DFT results

Within r²SCAN+rVV10, single Mo atom on freestanding monolayer 1H-WSe2 with one W and three adjacent Se atoms removed from the upper face (adsorbed from below) is found to have a Bader charge on the Mo atom of 0.72 e, an atomic moment of molybdenum by Hirshfeld analysis of 0.00 μB, a N↑ − N↓ of 0 μB, a nearest-neighbor Mo–Se distance of 2.50 Å and a nearest-neighbor Mo–W distance of 2.57 Å.